First-principles data

[r2SCAN] Sr2Fe3O3Se2 (Pbam), (100) surface, ending in Fe over O: perpendicular relaxation of the outermost iron atoms away from the slab's central plane = -0.42 Å
[HSE06] K2ZnCl4 (Pna21), (110) surface, ending in 2 Cl over K, from the bulk band edges: conduction band minimum below the vacuum level = 1.35 eV
[HSE06] zircon-type yttrium orthoarsenate, O_i defect (remark: further charges may be stable): trap level E_t − E_v (2+/1+) = 0.41 eV, trap depth E_c − E_t (2+/1+) = 5.71 eV, trap level E_t − E_v (1+/0) = 1.34 eV, trap depth E_c − E_t (1+/0) = 4.77 eV, trap level E_t − E_v (0/2-) = 3.37 eV, trap depth E_c − E_t (0/2-) = 2.75 eV
[r2SCAN] La3YO6 (R-3), self-trapped electron (remark: no self-trapped carrier was found): self-trapping energy = 0.00 eV
[HSE06] YF3 (Pnma), P migration by the interstitial mechanism, orthorhombic, charge -1: migration barrier along [0 1 0] = 1.09 eV
[r2SCAN] sinoite (disilicon dinitride oxide), Al_Si–F_O pair: trap level E_t − E_v (0/2-) = 4.17 eV
[r2SCAN] wurtzite gallium(III) nitride, B_Ga–Li_Ga pair: lowest energy found relative to the nearest-neighbour configuration for defects 4.5 Å apart in charge state -2 = 0.14 eV
[r2SCAN] monoclinic Y2Mo3Si4 (P21/c, No. 14), neutral V_Mo defect, Wyckoff position 4e at (0.25, 0.66, 0.25), Mo-rich limit: E_f = 2.58 eV
[r2SCAN] triclinic Cu2ZnSnSe3S(1-10) surface (P1, No. 1), top layer CuSnSeS, then CuSe: work function φ = 5.29 eV
[HSE06] 4H-SiC (P63mc), Ge on Si's site next to a vacancy of Si (remark: Ge_Si–v_Si(+1) can rearrange into a lower defect; Ge_Si–v_Si(0) can rearrange into a lower defect; Ge_Si–v_Si can rearrange into a lower defect; at or just beyond a band edge in HSE06): trap level E_t − E_v (1+/0) = 0.01 eV, trap depth E_c − E_t (1+/0) = 3.13 eV
[r2SCAN] Y3ScAl4 (P4/mmm), (100) surface, ending in half a plane of Al over Y3Sc: work function φ = 3.78 eV
[r2SCAN] Nb5Pd4P4 (I4/m), (110) surface, ending in Pd over Pd: work function φ = 4.10 eV
[HSE06] thortveitite-type indium pyrosilicate(010) surface, top layer In, then 2 O, from the bulk band edges: conduction band minimum below the vacuum level = 3.12 eV
[r2SCAN+rVV10] monoclinic Rb2C6O4Br2·2H2O(011) surface (P21/c, No. 14), top layer H, then Rb: perpendicular relaxation of the outermost hydrogen atoms away from the slab's central plane = -0.03 Å
[r2SCAN] rhombohedral lanthanum aluminum oxide, migration of the hydrogen interstitial, 1+ charge state (remark: this method missed its lab check): energy barrier for migration in three dimensions = 0.21 eV
[r2SCAN] rhombohedral barium hexafluoroplatinate(IV) (R-3m, No. 166): theoretical band gap = 3.11 eV
[HSE06] monoclinic ZrO2 (P21/c), Hf on Zr's site next to Y on Zr's site (remark: the host may rearrange around Y_Zr(+1)): E_b (Hf_Zr^{×} + Y_Zr^{•} -> (Hf_Zr-Y_Zr)^{•}, > 0 is attractive) = 0.01 eV
[r2SCAN] orthorhombic neptunium (Pnma, No. 62): theoretical band gap = 0.00 eV; vs experiment: band gap 0 eV (a metal, no gap)
[HSE06] VRhO3 (R-3c, No. 167), random alloy: theoretical band gap = 2.25 eV
[r2SCAN+rVV10 with HSE06 band edges] orthorhombic Ba2SrAs4 (Fdd2, No. 43), Sn_As defect, 16b position, fractional coordinates 0.08, 0, 0.01, optimal growth conditions for forming the defect: energy of formation for net charge +1 with the electron chemical potential at the VBM = 1.16 eV, energy of formation for net charge 0 with the electron chemical potential at the VBM = 1.31 eV, energy of formation for net charge -1 with the electron chemical potential at the VBM = 2.04 eV
[r2SCAN+rVV10] monoclinic Ca2Sb2S5(100) surface (P21/c, No. 14), top layer S, then Ca, from the bulk band edges: E_vac − E_VBM = 4.82 eV
[r2SCAN] tetragonal ordered In0.5Ga0.5N(101) surface (I-42d, No. 122), top layer half a layer of N, then In: perpendicular relaxation of the outermost nitrogen atoms away from the slab's central plane = 0.06 Å
[r2SCAN+rVV10] orthorhombic Au2O(SeO3)2 (Pba2, No. 32): E_exfol = 31.3 meV Å⁻², exfoliation energy = 112 meV per atom, vacuum potential jump across the isolated layer = 1.79 eV, geometric thickness of one layer (without vdW radii) = 2.63 Å, basal spacing of the crystal = 3.98 Å
[HSE06] beta-gallia, Li_Ga–V_O pair (remark: shallow levels aren't counted): maximum stable charge = 2 e, min. stable charge state = -2 e
[HSE06] monoclinic Ca2CrVO7(20-1) surface (Cm, No. 8), top layer 2 O, then O, from the bulk band edges: conduction band minimum below the vacuum level = 4.60 eV
[r2SCAN] orthorhombic TmOsB4(100) surface (Pbam, No. 55), top layer B (out of TmOsB), then B, TmOs (out of TmOsB) and B: perpendicular relaxation of the outermost boron atoms away from the slab's central plane = -0.34 Å
[r2SCAN] hexagonal YbAuIn (P-62m, No. 189), dilute Ta solute (remark: it replaces Yb): solution energy referenced to the solute chemical potential at saturation = 1.50 eV, misfit volume ΔV = -15.5 Å³ per solute atom
[r2SCAN+rVV10] monoclinic bismuth diselenide (C2/m, No. 12): E_exfol = 35.4 meV Å⁻², exfoliation energy = 182 meV per atom, monolayer E_vac − E_VBM = 4.69 eV
[r2SCAN] rhombohedral Zr3C(10-11) surface (R-3m, No. 166), top layer Zr, then C: work function φ = 3.14 eV
[r2SCAN+rVV10 with HSE06 band edges] Hf2TiS6 (C2/m), interstitial H (remark: further charges may be stable): unpaired-spin count for q = +1 = 0.00, unpaired-spin count for q = 0 = 1
[HSE06] hexagonal iron iodate(11-20) surface (P63, No. 173), top layer half a layer of Fe, then O, from the bulk band edges: conduction band minimum below the vacuum level = 4.80 eV
[HSE06] ZnIn1.5Al0.5Te4 (I-4), random alloy: band gap to the lowest conduction band at (0, 0, 1) on the Brillouin zone boundary = 2.07 eV, band gap to the lowest conduction band at (0.5, 0.5, 0) on the Brillouin zone boundary = 2.09 eV